Benchmark for Zn2In2S5 (R3m)

Band gap
- calculated, HSE06+D3(BJ): 0.90 eV
- calculated, BLYP: 0.00 eV
- calculated, PBEsol+D3(BJ): 0.31 eV
- calculated, PBE0: 1.42 eV
- calculated, r2SCAN0, on the r2SCAN+rVV10 structure: 1.68 eV
- calculated, GW (G₀W₀@r2SCAN): 1.10 eV
- calculated, PBE: 0.00 eV
- calculated, PBEsol: 0.15 eV
- calculated, LDA: 0.21 eV
- calculated, CAM-B3LYP, on the r2SCAN+rVV10 structure: 3.22 eV
- calculated, r²SCAN: 0.28 eV
- calculated, rVV10: 0.00 eV
- calculated, RPBE: 0.00 eV
- calculated, HSE06: 0.81 eV
- experiment: 2.62 eV (IIIa, 300 K, direct, E perpendicular to c, reflection)
- experiment: 2.5 eV (IIIa, 300 K, direct, E perpendicular to c, reflection)
- experiment: 2.65 eV (IIIa, 77 K, direct, E perpendicular to c, reflection)
- experiment: 2.7 eV (IIIa, 300 K, direct, E perpendicular to c, absorption)